Calculated properties

| compound | system | functional | remark | result |
|---|---|---|---|---|
| Si(001)-(2×1):Cl surface, apart from the reacting sites | reaction SiHCl3(g) → SiHCl2* + Cl* (dissociative adsorption) at the two atoms of one dimer (bare Si and bare Si), 2.36 nm² cell | transition-state theory on RPBE//r²SCAN+rVV10 | r2SCAN+rVV10 missed its lab check on barriers | log10 of the rate of crossing the barrier in s⁻¹ (from the gas at 1 Torr, per free site, 400 °C) -4.0; log10 of the rate of crossing the barrier in s⁻¹ (from the gas at 1 Torr, per free site, 600 °C) -2.8; log10 of the rate of crossing the barrier in s⁻¹ (from the gas at 1 Torr, per free site, 800 °C) -2.0; log10 of the rate of crossing the barrier in s⁻¹ (from the gas at 1 Torr, per free site, 1000 °C) -1.4 |
| a-SiO$_{2}$ surface, OH coverage 4.1 nm⁻² | etch step (*O)2Si(OH)2 + HCl(g) → (*O)SiCl(OH)2 + *OH (HCl breaking the Si-O back bond), at a site where one Si atom starts bonded to O at 1.60, O at 1.63, O at 1.64, O at 1.64 Å, 1.45 nm² cell | transition-state theory on rev-vdW-DF2//r²SCAN+rVV10 | r2SCAN+rVV10 missed its lab check on barriers; one patch of a glass that a learned potential made; one site of one small amorphous model; the surface is metastable, as it has a lower form | log10 of the rate of crossing the barrier in s⁻¹ (from the gas at 1 Torr, per free site, 25 °C) -17.1; log10 of the rate of crossing the barrier in s⁻¹ (from the gas at 1 Torr, per free site, 250 °C) -8.7; log10 of the rate of crossing the barrier in s⁻¹ (from the gas at 1 Torr, per free site, 600 °C) -4.2; log10 of the rate constant of crossing the barrier in s⁻¹ (from the adsorbed state, 25 °C) -12.1; log10 of the rate constant of crossing the barrier in s⁻¹ (from the adsorbed state, 250 °C) -1.9; log10 of the rate constant of crossing the barrier in s⁻¹ (from the adsorbed state, 600 °C) 3.4 |